[B3LYP-D4/C-PCM] first intermediate in the aqueous cleavage of the Si-O bond of SiF3-OSi(CH3)3 (a cluster model of a silylated oxide or low-k film) by HF, 3 further explicit waters, etchant at 1 mol/L, associative path; at this point: adduct: Si–O distance to the leaving group = 1.647 Å
[B3LYP-D4/C-PCM] third intermediate in the aqueous cleavage of the Si-O bond of Si(OH)3-OGe(OH)3 (a cluster model of SiGe's oxide) by water (helped by H3PO4), 3 further explicit waters, etchant at 1 mol/L, associative path; at this point: adduct: Si–O distance to the leaving group = 2.003 Å
[B3LYP-D4/C-PCM] the first transition state in the aqueous cleavage of the Si-O bond of Si(OH)3-OB(OH)2 (a cluster model of borosilicate glass) by HF2⁻, 3 further explicit waters, etchant at 1 mol/L, associative path; at this point: Si-F forms: Si–O distance to the leaving group = 1.659 Å, imaginary frequency magnitude = 159 cm-1, interatomic distance r(Si-F) for the developing bond = 2.184 Å, forming bond–leaving group bond angle = 176 °
[B3LYP-D4/C-PCM] fourth transition state in the aqueous cleavage of the Si-O bond of Si(OSiH3)3-OH (a cluster model of SiO2) by NH3, 3 further explicit waters, etchant at 1 mol/L, associative path; at this point: Si-O breaks: Si–O distance to the leaving group = 2.471 Å, imaginary frequency magnitude = 80 cm-1
[B3LYP-D4/C-PCM] the first transition state in the aqueous cleavage of the Si-O bond of Si(OSiH3)(OH)2-OSiH3 (a cluster model of SiO2) by water (helped by H2PO4⁻), 3 further explicit waters, etchant at 1 mol/L, associative path; at this point: Si-O forms: Si–O distance to the leaving group = 1.656 Å, imaginary frequency magnitude = 111 cm-1, interatomic distance r(Si-O) for the developing bond = 2.419 Å, forming bond–leaving group bond angle = 79 °
[B3LYP-D4/C-PCM] intermediate in the aqueous cleavage of the Si-O bond of SiF-O at a corner of the cage Si4O6, whose other corners bear H (a cluster model of SiO2) by F⁻, 3 further explicit waters, etchant at 1 mol/L, associative path; at this point: adduct: Si–O distance to the leaving group = 1.802 Å
[B3LYP-D4/C-PCM] the second transition state in the aqueous cleavage of the Si-O bond of Si(OSiH3)F2-OSiH3 (a cluster model of SiO2) by H2F3⁻, 3 further explicit waters, etchant at 1 mol/L, associative path; at this point: Si-F forms and 2 H transfers: Si–O distance to the leaving group = 1.730 Å, imaginary frequency magnitude = 120 cm-1, interatomic distance r(Si-F) for the developing bond = 2.294 Å, forming bond–leaving group bond angle = 82 °
[B3LYP-D4/C-PCM] third intermediate in the aqueous cleavage of the Si-O bond of SiF3-OSi(CH3)3 (a cluster model of a silylated oxide or low-k film) by F⁻, 3 further explicit waters, etchant at 1 mol/L, associative path; at this point: adduct: Si–O distance to the leaving group = 1.941 Å
[B3LYP-D4/C-PCM] first intermediate in the aqueous cleavage of the Si-O bond of Si(OH)3-OGe(OH)3 (a cluster model of SiGe's oxide) by HF2⁻, 3 further explicit waters, etchant at 1 mol/L, associative path; at this point: adduct: Si–O distance to the leaving group = 1.658 Å, Si-F bond length (entering group) = 1.774 Å, ∠(new ligand–central atom–leaving group) = 92 °
[ωB97X-D3(BJ)] intermediate in the gas-phase ligand metathesis Nb(CH3O)5 + SiH2Cl2 → Nb(CH3O)4Cl + SiH2ClOCH3, in the singlet state, with the new bonds and those yet to be cleaved: Si-O internuclear distance for the bond formed in going from reactants to products = 1.88 Å, bond order (Mayer) of the Si–O bond formed on going from reactants to products = 0.57
[B3LYP-D4/C-PCM] first transition state in the aqueous cleavage of the Si-O bond of Si(SiH3)3-OH (a cluster model of silicon) by F⁻, 3 further explicit waters, etchant at 1 mol/L, associative path; at this point: Si-F forms: Si–O distance to the leaving group = 1.701 Å, imaginary frequency magnitude = 103 cm-1, interatomic distance r(Si-F) for the developing bond = 2.149 Å, forming bond–leaving group bond angle = 81 °
[ωB97X-D3(BJ)] gaseous Si(OEt), name: ethoxosilicon: internuclear separation R(Si–O) = 1.637 Å
[B3LYP-D4/C-PCM] first transition state in the aqueous cleavage of the Si-O bond of Si(OSi(OH)3)2(OH)-OSi(OH)3 (a cluster model of SiO2) by acid hydrolysis with H3O⁺, 3 further explicit waters, etchant at 1 mol/L, associative path; at this point: Si-O forms: Si–O distance to the leaving group = 1.708 Å, imaginary frequency magnitude = 115 cm-1, interatomic distance r(Si-O) for the developing bond = 2.320 Å, forming bond–leaving group bond angle = 177 °
[B3LYP-D4/C-PCM] first transition state in the aqueous cleavage of the Si-O bond of Si(OH)2-O in the ring Si(OH)2O(SiH2O)4 (a cluster model of SiO2) by H3PO4, 3 further explicit waters, etchant at 1 mol/L, associative path; at this point: Si-O forms: Si–O distance to the leaving group = 1.690 Å, imaginary frequency magnitude = 96 cm-1, interatomic distance r(Si-O) for the developing bond = 2.155 Å, forming bond–leaving group bond angle = 179 °
[B3LYP-D4/C-PCM] fourth transition state in the aqueous cleavage of the Si-O bond of Si-OH at a corner of the cage Si4O6, whose other corners bear H (a cluster model of SiO2) by F⁻, 3 further explicit waters, etchant at 1 mol/L, associative path; at this point: Si-O breaks: Si–O distance to the leaving group = 2.686 Å, imaginary frequency magnitude = 112 cm-1
[B3LYP-D4/C-PCM] the second transition state in the aqueous cleavage of the Si-O bond of Si(OH)F2-OSiH3 (a cluster model of SiO2) by HF with H3PO4, 3 further explicit waters, etchant at 1 mol/L, its parts already together, associative path; at this point: H transfer: Si–O distance to the leaving group = 1.843 Å, imaginary frequency magnitude = 388 cm-1